Calculated properties

Crystal	System	Functional	Remark	Result
Si₂₇C₁₈O₄₅H₅₄ supercell representing low-k OSG (SiCOH) with 2 terminal methyls per 3 Si	one Cl2 molecule, diffusion bottleneck in a single cell, its center 1.96 Å from the closest atom of the guest-free glass, closest contact d(Cl–H) = 2.62 Å	r²SCAN on r²SCAN+rVV10 geometries	not checked against measurements; the glass is a bond-switching model; for the intact gas, which may also react with the glass; a lower path may be missing	barrier to permeation (highest point of the easiest path through the glass, relative to the free gas) 0.51 eV; barrier to diffusion (highest point of the easiest path through the glass, relative to the lowest site) 0.66 eV
methylated silica glass (SiCOH) with three Si atoms per methyl group (simulation cell Si₃₀C₁₀O₅₅H₃₀)	one HF molecule, diffusion bottleneck in a single cell, its center 2.55 Å from the closest atom of the guest-free glass, closest contact d(H–O) = 2.01 Å	r²SCAN+rVV10	not checked against measurements; the glass is a bond-switching model; a lower path may be missing	barrier to permeation (highest point of the easiest path through the glass, relative to the free gas) -0.24 eV; barrier to diffusion (highest point of the easiest path through the glass, relative to the lowest site) 0.37 eV; zero-point correction to the barrier to permeation 0.04 eV
a-BN (sp²)	one Ar atom	r²SCAN+rVV10	not checked against measurements; the glass is a bond-switching model; in some cells counted from a lower form of the glass, or one of the path's saddles is unconfirmed, so the barrier may be too low	barrier to permeation (highest point of the easiest path through the glass, relative to the free gas, median over 5 cells) 3.42 eV; barrier to permeation with zero-point energy (highest point of the easiest path through the glass, relative to the free gas, median over 5 cells) 3.45 eV; barrier to diffusion (highest point of the easiest path through the glass, relative to the lowest site, median over 5 cells) 3.69 eV; barrier to diffusion with zero-point energy (highest point of the easiest path through the glass, relative to the lowest site, median over 5 cells) 3.71 eV
low-density a-SiO₂	one H2O molecule	r²SCAN+rVV10	not checked against measurements; the glass is a bond-switching model; in some cells what the saddle joins is unconfirmed, or a lower path may be missing, or the top is approximate, as no saddle converged, or one of the path's saddles is unconfirmed, so the barrier may be too low	barrier to permeation (highest point of the easiest path through the glass, relative to the free gas, median over 5 cells) -0.26 eV; barrier to permeation with zero-point energy (highest point of the easiest path through the glass, relative to the free gas, median over 5 cells) -0.21 eV; barrier to diffusion (highest point of the easiest path through the glass, relative to the lowest site, median over 5 cells) 0.28 eV; barrier to diffusion with zero-point energy (highest point of the easiest path through the glass, relative to the lowest site, median over 5 cells) 0.22 eV
organosilicate glass (SiCOH) with CH2 as a quarter of its bridges (modelled as Si32C16O48H32)	one triplet O2 molecule, at one cell's bottleneck, centred 1.78 Å from the nearest atom of the undisturbed glass, closest contact O to H 2.22 Å	PBE0-D3(BJ) on r²SCAN+rVV10 geometries	not checked against measurements; the glass is a bond-switching model; the search can miss sites where the gas takes an electron or reacts	barrier to permeation (highest point of the easiest path through the glass, relative to the free gas) 0.14 eV; barrier to diffusion (highest point of the easiest path through the glass, relative to the lowest site) 0.33 eV
a-SiCN:H with 21 at.% H (modeled as Si₄₆N₃₂C₂₆H₂₈)	one H2 molecule, passing through a ring of 8 Si, 4 C and 4 N at one cell's bottleneck, centered 1.62 Å from the nearest atom of the glass before gas insertion, closest approach H to H 1.57 Å	rev-vdW-DF2 on r²SCAN+rVV10 geometries	not checked against measurements; the glass is a bond-switching model; for the intact gas, which may also react with the glass	barrier to permeation (highest point of the easiest path through the glass, relative to the free gas) 0.65 eV; barrier to diffusion (highest point of the easiest path through the glass, relative to the lowest site) 0.83 eV
non-crystalline SiOCN with 11 atom % H (represented by Si₄₀O₄₀N₁₈C₁₀H₁₄)	one CO molecule	rev-vdW-DF2 on r²SCAN+rVV10 geometries	not checked against measurements; the glass is a bond-switching model; for the intact gas, which may also react with the glass; in some cells the barrier is only a lower bound for its path	barrier to permeation (highest point of the easiest path through the glass, relative to the free gas, median over 5 cells) 0.85 eV; barrier to diffusion (highest point of the easiest path through the glass, relative to the lowest site, median over 5 cells) 1.19 eV
amorphous HfO₂ network	one Kr atom	r²SCAN on r²SCAN+rVV10 geometries	not checked against measurements; a learned potential made the glass; in some cells the gas only turns or shifts at the saddle, or the barrier is only a lower bound for its path, or a lower path may be missing, or one of the path's saddles is unconfirmed, so the barrier may be too low	barrier to permeation (highest point of the easiest path through the glass, relative to the free gas, median over 5 cells) 6.86 eV; barrier to diffusion (highest point of the easiest path through the glass, relative to the lowest site, median over 5 cells) 4.06 eV
amorphous Si₄O₅N₂ network	one NH3 molecule	rev-vdW-DF2 on r²SCAN+rVV10 geometries	not checked against measurements; a learned potential made the glass; in some cells a lower path may be missing, or one of the path's saddles is unconfirmed, so the barrier may be too low	barrier to permeation (highest point of the easiest path through the glass, relative to the free gas, median over 5 cells) 0.94 eV; barrier to diffusion (highest point of the easiest path through the glass, relative to the lowest site, median over 5 cells) 2.18 eV
FSG (SiOF) with 7 at.% F (modeled as Si₃₆F₈O₆₈)	one Cl2 molecule, at the migration bottleneck of one model cell, inside a ring containing 12 Si and 12 O, centre 2.47 Å from the nearest atom of the guest-free glass, minimum guest–host distance 2.77 Å (Cl–F)	PBE0-D3(BJ) on r²SCAN+rVV10 geometries	not checked against measurements; the glass is a bond-switching model	barrier to permeation (highest point of the easiest path through the glass, relative to the free gas) 0.51 eV; barrier to diffusion (highest point of the easiest path through the glass, relative to the lowest site) 1.05 eV
P2O5-SiO2 glass with an atomic ratio Si:P of 8:1 (model composition Si₃₂P₄O₇₄)	one HF molecule, one amorphous cell, at its Si6P2O8 ring bottleneck, nearest atom 2.18 Å from the center in the gas-free matrix, minimum penetrant–matrix distance H–O 1.66 Å	PBE0-D3(BJ) on r²SCAN+rVV10 geometries	not checked against measurements; the glass is a bond-switching model	barrier to permeation (highest point of the easiest path through the glass, relative to the free gas) 0.23 eV; barrier to diffusion (highest point of the easiest path through the glass, relative to the lowest site) 0.84 eV
Si₄₄N₆₂H₂₆ supercell representing amorphous SiN:H with 20 at% H	one Kr atom, at the migration bottleneck of one model cell, inside a ring containing 7 Si and 7 N, centre 1.42 Å from the nearest atom of the guest-free glass, minimum guest–host distance 2.19 Å (Kr–H)	r²SCAN on r²SCAN+rVV10 geometries	not checked against measurements; the glass is a bond-switching model; bonds of the glass change	barrier to permeation (highest point of the easiest path through the glass, relative to the free gas) 4.99 eV; barrier to diffusion (highest point of the easiest path through the glass, relative to the lowest site) 4.20 eV
OSG network (SiCOH) of composition Si₂₂C₂₂O₃₃H₆₆ with as many CH3 groups as silicon atoms	one H2O molecule, at the migration bottleneck of one glass model, centred 1.9 Å from the nearest atom before gas insertion, tightest contact 1.97 Å from guest H to host H	PBE0-D3(BJ) on r²SCAN+rVV10 geometries	not checked against measurements; the glass is a bond-switching model; a lower path may be missing	barrier to permeation (highest point of the easiest path through the glass, relative to the free gas) -0.17 eV; barrier to diffusion (highest point of the easiest path through the glass, relative to the lowest site) 0.38 eV
amorphous SiBCN with 8% H (modelled as Si28B24N54C8H10)	one NH3 molecule, at one cell's bottleneck, centred 1.35 Å from the nearest atom of the undisturbed glass, closest contact N to H 1.63 Å	r²SCAN+rVV10	not checked against measurements; the glass is a bond-switching model; for the intact gas, which may also react with the glass; the gas only turns or shifts at the saddle; the barrier is only a lower bound for its path; a lower path may be missing	barrier to permeation (highest point of the easiest path through the glass, relative to the free gas) 0.53 eV; barrier to diffusion (highest point of the easiest path through the glass, relative to the lowest site) 2.41 eV; zero-point correction to the barrier to permeation 0.12 eV
amorphous SiO2 with one OH group to six Si (modelled as Si36O75H6)	one HF molecule, at one cell's bottleneck, in a ring of 9 Si and 9 O atoms, centred 2.63 Å from the nearest atom of the undisturbed glass, closest contact H to O 1.72 Å	r²SCAN+rVV10	not checked against measurements; the glass is a bond-switching model; a lower path may be missing	barrier to permeation (highest point of the easiest path through the glass, relative to the free gas) -0.30 eV; barrier to diffusion (highest point of the easiest path through the glass, relative to the lowest site) 0.43 eV; zero-point correction to the barrier to permeation 0.07 eV
H-free amorphous silicon oxycarbide with 9 at.% C (Si₄₂C₁₀O₆₄ model)	one NH3 molecule, bottleneck geometry for a single cell: centre to nearest atom of the empty glass 2.39 Å, ring composition 9 Si and 9 O, shortest guest–glass separation H···O 2.17 Å	r²SCAN on r²SCAN+rVV10 geometries	not checked against measurements; the glass is a bond-switching model; for the intact gas, which may also react with the glass	barrier to permeation (highest point of the easiest path through the glass, relative to the free gas) 0.20 eV; barrier to diffusion (highest point of the easiest path through the glass, relative to the lowest site) 1.07 eV